Simulation summary

## intermetallic Pu₂Co (P-62m)
PBEsol results
ΔHf: -0.14 eV/atom

## brookite (TiO₂), +0.75% [100] uniaxial strain
r2SCAN results
electron band mass: 1.32 mₑ
measured: unstrained TiO2 (anatase, I41/amd): electron mass = 1 m_e (smallest effective mass, slightly oxygen-deficient)

## C₁₄H₁₂Ag₂F₆N₄S₄ (P-1)
rVV10 results
theoretical direct band gap: 1.487 eV

## Ta₂Li₂SeS₃ (P3m1)
MN15-L results
electron band mass: 0.48 mₑ